DFT results

Calculations on monoclinic NiTa2Se7 in No. 12 (r²SCAN geometry, b < a < c setting) with PBEsol + Boltzmann transport with a constant relaxation time (remark: the same calculation in r2SCAN missed its lab check on Hall coefficients for a constant mean free path; without dispersion, so weakly bound layers or chains may lie too far apart; so anisotropic that a polycrystal's value can lie far from the mean) yield an ordinary weak-field Hall coefficient at 295 K (negative if electron-like) (averaged over directions) of 29.4 ×10⁻¹⁰ m³/C.

With PBEsol + Boltzmann transport with a constant relaxation time, we obtain for Nb7B4C4 in Immm (r2SCAN structure, axes a < b < c) (remark: the same calculation in r2SCAN missed its lab check on Hall coefficients for a constant mean free path; so anisotropic that a polycrystal's value can lie far from the mean) an ordinary weak-field Hall coefficient at 295 K (negative if electron-like) (field along a) of -6.17 ×10⁻¹⁰ m³/C, an ordinary weak-field Hall coefficient at 295 K (negative if electron-like) (field along b) of -6.33 ×10⁻¹⁰ m³/C, an ordinary weak-field Hall coefficient at 295 K (negative if electron-like) (field along c) of -4.27 ×10⁻¹⁰ m³/C and an ordinary weak-field Hall coefficient at 295 K (negative if electron-like) (averaged over directions) of -5.59 ×10⁻¹⁰ m³/C.